Simulation summary

Task: estimate the DFT (r2SCAN) result for ZrIrNi in P21/m.
Answer: V/N 15.9 Å³ per atom

Q: What does DFT (PBEsol) give for a neutral Sc vacancy (site 1 of 2) in Sc2InN3 in C2/c (36-atom cell) (remark: doubtful: the moment doesn't fit the electron count, so bands are partly filled on this k-mesh)?
A: The total spin moment per cell is 0.557 μ_B and the maximum spin magnetic moment on a single atom is 0.090 μ_B.

Task: estimate the DFT (r2SCAN) result for a neutral I vacancy in Sr2PtI in P21/m (32-atom cell).
Answer: near-Fermi-level density of states (DOS, window half-width ≈ 0.4 eV) 0.428 states/eV per atom

Q: What does DFT (PBEsol) give for a neutral Al-on-Ta antisite in HfTaAl4 in F-43m (24-atom cell, from the pure elements)?
A: The defect formation enthalpy ΔHf is 1.22 eV.

Q: What does PBEsol+D3 give for the (010) surface of Cs2PbSn2Te4 in C2/m (8.8 Å film)?
A: The computed minimum direct band gap is 1.017 eV.

Task: estimate the DFT (r2SCAN) result for N_O (3-fold site) in a sheet of MnTeMoO6 (1 in 24) (remark: not the ground state; doubtful).
Answer: EA 5.87 eV

Task: estimate the DFT (PBEsol) result for La2YSb2 in P4/mbm.
Answer: near-Fermi-level density of states (DOS, window half-width ≈ 0.4 eV) 0.908 states/eV per atom

Task: estimate the DFT (r2SCAN) result for BaSr2Mg in P4mm.
Answer: V/N 49.3 Å³ per atom

Task: estimate the PET-OMat-S (machine-learned potential) result for Va_V× in VWCr2 in P4/mmm (32-atom cell, from the pure elements).
Answer: defect formation enthalpy ΔHf 4.25 eV

Task: estimate the r2SCAN+rVV10 result for H_O (site 1 of 2) in SiO2 in P6322 (1 in 24).
Answer: total spin moment per cell 1 μ_B and maximum spin magnetic moment on a single atom 0.206 μ_B

Q: What does hybrid DFT (HSE06) give for the BaIrNiZn(11-20) surface in R3m (4.3 Å film) (remark: doubtful: it includes the strain energy of another functional's geometry)?
A: The surface energy per unit area is 1.05 J m⁻².

Q: What does r2SCAN+D3(BJ) give for Hf2TaSSe5 in Cm?
A: The near-Fermi-level density of states (DOS, window half-width ≈ 0.2 eV) is 0.312 states/eV per atom.